## NiAs-type BiNi
GGA-PBEsol results
crystal density: 11.79 g/cm^3
N(E$_{F}$): 0.65 per eV per atom

## CrRbS$_{4}$Sn (No. 6)
HSE06 hybrid DFT results
calculated smallest valence-to-conduction band separation at the same k-point: 2.38 eV

## BiCl$_{3}$ (No. 163)
r²SCAN+D4 results
crystal density: 4.51 g/cm^3
energy above the lowest-energy combination of other phases: 8 meV per atom
lab value: BiCl3 (Pna21): density = 4.75 g/cm³ (given as specific gravity)

## SiTaTe (No. 129)
GGA-PBEsol results
magnetization M: 0.0 μB/atom

## RaHfS3 (P63/mmc)
r²SCAN+rVV10 results
crystal density: 6.44 g/cm^3
energy above the lowest-energy combination of other phases: 37 meV per atom
E$_{coh}$: 5.62 eV per atom

## Li$_{2}$O$_{13}$Si$_{6}$ (No. 9)
r²SCAN+rVV10 results
remark: without LO-TO splitting
ω$_{max}$(Γ): 1257 cm^-1

## AlCaLaO$_{4}$ (No. 107)
r2SCAN meta-GGA results
crystal density: 5.30 g/cm^3
energy above the lowest-energy combination of other phases: 29 meV per atom
E$_{coh}$: 6.47 eV per atom

## Ra3Ga2N4 (Pnna)
r2SCAN meta-GGA results
electronic dielectric constant: 6.61
lowest Γ-point optical vibrational wavenumber: 22 cm^-1
ω$_{max}$(Γ) with LO–TO splitting: 598 cm^-1

## Ba3Ag2Ge2Te (R-3m)
r2SCAN meta-GGA results
magnetization M: 0.0 μB/atom

## AuI$_{2}$Li (No. 15)
HSE06 hybrid DFT results
calculated smallest valence-to-conduction band separation at the same k-point: 3.75 eV
bandgap calculated with spin–orbit coupling (SOC): 3.51 eV

## As$_{3}$NaTe$_{2}$ (No. 164)
r2SCAN meta-GGA results
calculated bandgap: 0.2 eV

## Ca4I3Cl5 (R3)
r2SCAN meta-GGA results
crystal density: 3.27 g/cm^3
energy above the lowest-energy combination of other phases: 53 meV per atom
E$_{coh}$: 3.91 eV per atom

## O$_{4}$TeTl$_{2}$ (No. 15)
r2SCAN meta-GGA results
volume: 18 Å^3/atom

## SrGeN2 (I-42d), wavelength: 1064
crystal optics for second-harmonic generation (r²SCAN's bands, shifted to HSE06's gap) results
birefringence at a wavelength of 1064 nm: 0.103
min. phase-matched λ$_{2ω}$: 442 nm

## TiPN3 (Pmc21)
r2SCAN meta-GGA results
hydrostatic piezoelectric strain constant: 1.9 pC/N
lowest principal piezoelectric d coefficient (E ∥ polar axis): -4.0 pC/N
largest shear piezoelectric strain constant: 22.2 pC/N
maximum thickness-shear mode (TSM) coupling k²: 8.8 %

## paratellurite (O$_{2}$Te)
r²SCAN+D4 results
magnetization M: 0.0 μB/atom